{"formula": "SiMe2Cl2 adsorbed on bare monoclinic ZrO2(-111)", "case": "coverage 0.75 per nm², reacted: split into SiC2H6Cl (on O and Zr) and Cl (on Zr), 1 Si-Cl bond opened", "xc": "RPBE-D3//r2SCAN+rVV10", "remark": "not checked against measurements; other products may be lower", "reactive adsorption energy from the gas (negative if exothermic) [eV]": -2.11}
{"formula": "adsorbed WCl5 on an isolated S-deficient MoS2 monolayer, one out of every 16 upper-face S atoms being absent", "case": "coverage 0.72 per nm², reacted: split into WCl4 (unbound) and Cl (on Mo), 1 W-Cl bond opened", "xc": "RPBE-D3//r2SCAN+rVV10", "remark": "not checked against measurements; other products may be lower", "reactive adsorption energy from the gas (negative if exothermic) [eV]": -0.54}
{"formula": "HBr adsorbed on bare amorphous HfO2", "case": "coverage 0.84 per nm², reacted: split into Br (on Hf) and H (on O), 1 Br-H bond opened", "xc": "RPBE-D3//r2SCAN+rVV10", "remark": "not checked against measurements; one small patch, and a learned potential made the glass; other products may be lower", "reactive adsorption energy from the gas (negative if exothermic) [eV]": -2.26}
{"formula": "C2H6/TiN(111) (Ti-terminated, clean)", "case": "coverage 1.08 per nm², reacted: split into C2H2 (on Ti) and 4 × H (on Ti), 4 C-H bonds opened", "xc": "vdW-DF2", "remark": "the same calculation in r2SCAN+rVV10 missed its lab check; other products may be lower", "reactive adsorption energy from the gas (negative if exothermic) [eV]": -4.79}
{"formula": "SiMe3Cl adsorbed on amorphous Ta2O5 with 4.7 OH per nm²", "case": "coverage 0.79 per nm², reacted: split into SiC3H9 (on O) and Cl (unbound), 1 Si-Cl bond opened", "xc": "HSE06-D3//r2SCAN+rVV10", "remark": "not checked against measurements; one small patch, and a learned potential made the glass; the surface is metastable, as it has a lower form; other products may be lower", "reactive adsorption energy from the gas (negative if exothermic) [eV]": -1.65}
{"formula": "adsorbed SiH3 on Si(111):H with every surface Si site bearing one H", "case": "coverage 0.87 per nm², reacted: SiH4 (with H from the surface, unbound)", "xc": "RPBE-D3//r2SCAN+rVV10", "remark": "not checked against measurements; other products may be lower", "reactive adsorption energy from the gas (negative if exothermic) [eV]": -0.74}
{"formula": "HBr on an otherwise clean Ru(10-10) surface", "case": "coverage 1.09 per nm², reacted: split into Br (on Ru) and H (on Ru), 1 Br-H bond opened", "xc": "RPBE", "remark": "the same calculation in r2SCAN+rVV10 missed its lab check; other products may be lower", "reactive adsorption energy from the gas (negative if exothermic) [eV]": -2.04}
{"formula": "WF6 adsorbed on β-Si3N4(0001) with 6.0 Cl and 6.0 NH per nm²", "case": "coverage 0.67 per nm², reacted: split into WF5Cl (with Cl from the surface, unbound) and F (on Si), 1 W-F bond opened", "xc": "r2SCAN+rVV10", "remark": "not checked against measurements; other products may be lower", "reactive adsorption energy from the gas (negative if exothermic) [eV]": -0.70}
{"formula": "MoCl5 on an otherwise clean Ti(0001) surface", "case": "coverage 0.84 per nm², reacted: split into MoCl2 (on Ti) and 3 × Cl (on Ti), 3 Mo-Cl bonds opened", "xc": "r2SCAN+rVV10", "remark": "this method missed its lab check; the slab's magnetism is unchecked; the slab's magnetism is probably much exaggerated; other products may be lower", "reactive adsorption energy from the gas (negative if exothermic) [eV]": -11.73}
{"formula": "H2O2 on the unhydroxylated, clean rutile SnO2(110) slab", "case": "coverage 0.78 per nm², reacted: split into O2H (on Sn) and H (on O), 1 O-H bond opened", "xc": "HSE06-D3//r2SCAN+rVV10", "remark": "depends on the slab's thickness; other products may be lower", "reactive adsorption energy from the gas (negative if exothermic) [eV]": -2.03}
{"formula": "SiH2Cl2 on an otherwise clean Nb(110) surface", "case": "coverage 0.81 per nm², reacted: split into SiH (on Nb), H (on Nb) and 2 × Cl (on Nb), 1 Si-H and 2 Si-Cl bonds opened", "xc": "rev-vdW-DF2", "remark": "the same calculation in r2SCAN+rVV10 missed its lab check; other products may be lower", "reactive adsorption energy from the gas (negative if exothermic) [eV]": -5.46}
{"formula": "EtSH adsorbed on bare diamond(100), with symmetric dimers (2×1)", "case": "coverage 0.99 per nm², reacted: split into C2H5S (on C) and H (on C), 1 S-H bond opened", "xc": "HSE06-D3//r2SCAN+rVV10", "remark": "the same calculation in r2SCAN+rVV10 missed its lab check; other products may be lower", "reactive adsorption energy from the gas (negative if exothermic) [eV]": -3.84}
{"formula": "CF2 adsorbed on GaN(10-10), with one OH on each top Ga and one H on each top N", "case": "coverage 1.01 per nm², reacted: CHOF2 (with OH from the surface, on Ga)", "xc": "RPBE-D3//r2SCAN+rVV10", "remark": "not checked against measurements; other products may be lower", "reactive adsorption energy from the gas (negative if exothermic) [eV]": -1.89}
{"formula": "EtSH adsorbed on bare anatase TiO2(001)", "case": "coverage 0.78 per nm², reacted: split into C2H5S (on Ti) and H (on O), 1 S-H bond opened", "xc": "ωB97M-V//r2SCAN+rVV10", "remark": "not checked against measurements; the real surface's reconstruction is left out; the surface is metastable, as it has a lower form; other products may be lower", "reactive adsorption energy from the gas (negative if exothermic) [eV]": -1.71}
{"formula": "BCl3 on an otherwise clean Re(0001) surface", "case": "coverage 0.95 per nm², reacted: split into BCl2 (on Re) and Cl (on Re), 1 B-Cl bond opened", "xc": "rev-vdW-DF2", "remark": "the same calculation in r2SCAN+rVV10 missed its lab check; other products may be lower", "reactive adsorption energy from the gas (negative if exothermic) [eV]": -2.31}
{"formula": "N2O adsorbed on bare Ni(111)", "case": "coverage 1.20 per nm², reacted: split into N2 (on Ni) and O (on Ni), 1 N-O bond opened", "xc": "r2SCAN+rVV10", "remark": "this method missed its lab check; other products may be lower", "reactive adsorption energy from the gas (negative if exothermic) [eV]": -3.65}
{"formula": "InMe3 adsorbed on bare monoclinic WO3(001)", "case": "coverage 0.92 per nm², reacted: split into InC2H6 (on O) and CH3 (on O), 1 In-C bond opened", "xc": "RPBE-D3//r2SCAN+rVV10", "remark": "not checked against measurements; electrons probably enter the slab's conduction band, so it's sensitive to the cell and method; other products may be lower", "reactive adsorption energy from the gas (negative if exothermic) [eV]": -1.52}